Simulation summary

One impact of a neutral 15 eV Ar atom on Si-CH₃-capped amorphous SiO₂ with 4.1 groups per nm² (0° incidence, aimed 0.1 Å from the midpoint of the widest opening between the uppermost atoms, line of flight 1.83 Å from an O atom lying 1.7 Å beneath the top and 1.53 Å from another O atom lying 2.5 Å beneath the top, T_slab = 0 K, depths below the topmost host atom (negative above)) was studied in r²SCAN molecular dynamics (remark: one trajectory, not a mean; a learned potential made the glass), where its distance between the projectile and the closest atom at time 52.3 fs equals 1.97 angstrom, its distance between the projectile and the closest atom at time 56.8 fs equals 1.92 angstrom, its distance between the projectile and the closest atom at time 107.8 fs equals 2.73 angstrom, its distance between the projectile and the closest atom at time 175.3 fs equals 2.87 angstrom, its distance between the projectile and the closest atom at time 296.8 fs equals 2.87 angstrom and its distance between the projectile and the closest atom at time 392.8 fs equals 3.36 angstrom.
Within HISS, a N substitutional on O in rutile GeO₂ in P4₂/mnm, no. 136 (total magnetic moment 0 μB for q = +5 and 1 μB for q = +4, metastable configuration at q = +4) (remark: it has rearranged away from the named sites; the same atoms are lower as another defect; an unsure charge correction; such barriers missed their lab check, and real ones can be far lower) is found to have a classical hole capture barrier at charge +4 from the configuration coordinate diagram of 0.46 eV.